Compound  Case  Functional  Remark  Result
amorphous HfO2 with 6.7 OH per nm²  reaction [C4H4N]* + HfCp(NMe2)3 → NMe2* + [C4H4N]Hf(C5H5)(NMe2)2 (HfCp(NMe2)3 = (cyclopentadienyl)tris(dimethylamido)hafnium) at a full inhibitor layer of pyrrole (bound by pyrrole + OH* → C4H4N* + H2O; 3.3 per nm²), 1.19 nm² cell, gas at 10 Pa  transition-state theory on HSE06-D3(BJ)//r²SCAN+rVV10  not checked against measurements; one patch of a glass that a learned potential made; with estimated vibrations  activation energy from the local Arrhenius slope for gaseous product desorption at 250 °C 1.16 eV; lg(k_des/s⁻¹) for gaseous product desorption, T = 250 °C 10.0
a-SiO₂ slab with 4.1 surface OH per nm²  reaction [CHO2]* + HfCl4 → Cl* + [CHO2]HfCl3 at a full inhibitor layer of HCOOH (bound by HCOOH + OH* → CHO2* + H2O; 4.1 per nm²), 1.45 nm² cell, gas at 10 Pa  transition-state theory on ωB97M-V//r²SCAN+rVV10  not checked against measurements; one patch of a glass that a learned potential made; the slab has a lower form; with estimated vibrations  activation energy from the local Arrhenius slope for gaseous product desorption at 250 °C 1.03 eV; lg(k_des/s⁻¹) for gaseous product desorption, T = 250 °C 9.1
a-Al₂O₃ slab with 7.2 surface OH per nm²  reaction O-H* + Ta(NMe2)5 → O-Ta(NMe2)4* + HNMe2 (Ta(NMe2)5 = pentakis(dimethylamido)tantalum), 1.11 nm² cell, gas at 10 Pa  transition-state theory on HSE06-D3(BJ)//r²SCAN+rVV10  not checked against measurements; one patch of a glass that a learned potential made; other bonds change too; the slab has a lower form  activation energy from the local Arrhenius slope for gaseous product desorption at 250 °C 0.71 eV; lg(k_des/s⁻¹) for gaseous product desorption, T = 250 °C 11.5
amorphous WO₃ surface bearing 4.1 OH groups per square nanometer, a model of the native oxide on W metal  reaction O-H* + Hf(MeCp)2Me2 → O-Hf(MeCp)2Me* + CH4 (Hf(MeCp)2Me2 = dimethylbis(methylcyclopentadienyl)hafnium), 1.46 nm² cell, gas at 10 Pa  transition-state theory on ωB97M-V//r²SCAN+rVV10  not checked against measurements; one patch of a glass that a learned potential made  activation energy from the local Arrhenius slope for gaseous product desorption at 250 °C 0.07 eV; lg(k_des/s⁻¹) for gaseous product desorption, T = 250 °C 12.6
a-TiO₂ slab with 4.1 surface OH per nm²  reaction [C5H13O2Si]* + Ru(tmm)(CO)3 → [C5H13O2Si]Ru(tmm)(CO)2* + CO (Ru(tmm)(CO)3 = tricarbonyl(trimethylenemethane)ruthenium) at a full inhibitor layer of trimethoxy(propyl)silane (bound by Si(nPr)(OMe)3 + H* → SiC5H13O2* + CH4O; 2.0 per nm²), 1.46 nm² cell, gas at 10 Pa  transition-state theory on ωB97M-V//r²SCAN+rVV10  not checked against measurements; one patch of a glass that a learned potential made; with estimated vibrations  activation energy from the local Arrhenius slope for gaseous product desorption at 250 °C 0.20 eV; lg(k_des/s⁻¹) for gaseous product desorption, T = 250 °C 12.4
amorphous Ta2O5 with 4.7 OH per nm²  reaction O-H* + MoOCl4 → O-MoOCl3* + HCl, 1.27 nm² cell, gas at 10 Pa  transition-state theory on r²SCAN+rVV10  not checked against measurements; one patch of a glass that a learned potential made; other bonds change too; the slab has a lower form  activation energy from the local Arrhenius slope for gaseous product desorption at 250 °C 0.44 eV; base-10 logarithm of the Arrhenius A factor for release of the gaseous product from the surface, in s⁻¹, at 250 °C 15.0; lg(k_des/s⁻¹) for gaseous product desorption, T = 250 °C 10.8
a-Si₃N₄ surface bearing 4.3 NH₂ groups and 4.3 NH groups per nm²  reaction C3H7Cl2Si* + H2O → C3H8Cl2OSi + H* at a full inhibitor layer of trichloro(propyl)silane (bound by Si(nPr)Cl3 + H* → SiC3H7Cl2* + HCl; 2.6 per nm²), 1.16 nm² cell, gas at 10 Pa  transition-state theory on HSE06-D3(BJ)//r²SCAN+rVV10  r2SCAN+rVV10 missed its lab check on layers' densities and losses; its edge-sharing tetrahedra may be unusually reactive; one patch of a glass that a learned potential made; the slab has a lower form  activation energy from the local Arrhenius slope for gaseous product desorption at 250 °C 0.75 eV; lg(k_des/s⁻¹) for gaseous product desorption, T = 250 °C 10.7
OH-covered Cu₂O(100) (5.6 bridging OH per nm²), a model for native Cu oxide  reaction O-H* + SiMe2(NMe2)2 → O-SiMe2(NMe2)* + HNMe2 (SiMe2(NMe2)2 = bis(dimethylamino)dimethylsilane), 1.43 nm² cell, gas at 10 Pa  transition-state theory on optB88-vdW//r²SCAN+rVV10  not checked against measurements  activation energy from the local Arrhenius slope for gaseous product desorption at 250 °C 0.38 eV; lg(k_des/s⁻¹) for gaseous product desorption, T = 250 °C 12.1
2×1-reconstructed Si(100) with both atoms of each dimer terminated by one H apiece  reaction Si-H* + RuCp2 → Si-Ru(C5H5)* + CpH (RuCp2 = bis(cyclopentadienyl)ruthenium), 1.18 nm² cell, gas at 10 Pa  transition-state theory on optB88-vdW//r²SCAN+rVV10  not checked against measurements  activation energy from the local Arrhenius slope for gaseous product desorption at 250 °C 0.65 eV; lg(k_des/s⁻¹) for gaseous product desorption, T = 250 °C 11.9
wz-CoO(0001) with 5.7 bridging OH nm⁻², as a model of the native oxide on cobalt  reaction C6H6N* + H* → aniline at a full inhibitor layer of aniline (bound by aniline + OH* → C6H6N* + H2O; 3.6 per nm²), 1.40 nm² cell  transition-state theory on rev-vdW-DF2//r²SCAN+rVV10  r2SCAN+rVV10 missed its lab check on layers' densities and losses; other bonds change too; this method nearly closes the oxide's gap  activation energy from the local Arrhenius slope for gaseous product desorption at 250 °C 0.84 eV; lg(k_des/s⁻¹) for gaseous product desorption, T = 250 °C 10.1
hydroxylated m-ZrO₂(-111) with 4.5 bridging OH/nm²  reaction C6H11O* + H2 → C6H12O + H* at a full inhibitor layer of 3-hexyne (bound by hexyne + H* → C6H11*; 3.0 per nm²), 1.33 nm² cell, gas at 10 Pa  transition-state theory on rev-vdW-DF2//r²SCAN+rVV10  r2SCAN+rVV10 missed its lab check on layers' densities and losses  activation energy from the local Arrhenius slope for gaseous product desorption at 250 °C 0.69 eV; lg(k_des/s⁻¹) for gaseous product desorption, T = 250 °C 12.7
4H-SiC(0001) with each outermost Si atom capped by a single OH  reaction OH* + aniline → NHPh* + H2O, 0.98 nm² cell, gas at 10 Pa  transition-state theory on rev-vdW-DF2//r²SCAN+rVV10  not checked against measurements; on the hexagonally stacked one of this polytype's two terraces; with estimated vibrations  activation energy from the local Arrhenius slope for gaseous product desorption at 250 °C 0.45 eV; lg(k_des/s⁻¹) for gaseous product desorption, T = 250 °C 12.2
bare Cu(111) surface  reaction C6H4N3* + H2 → benzotriazole + H* at a full inhibitor layer of benzotriazole (bound by benzotriazole → C6H4N3* + ½ H2; 4.7 per nm²), 1.48 nm² cell, gas at 10 Pa  transition-state theory on rev-vdW-DF2//r²SCAN+rVV10  r2SCAN+rVV10 missed its lab check on layers' densities and losses; other bonds change too  activation energy from the local Arrhenius slope for gaseous product desorption at 250 °C 1.03 eV; lg(k_des/s⁻¹) for gaseous product desorption, T = 250 °C 8.3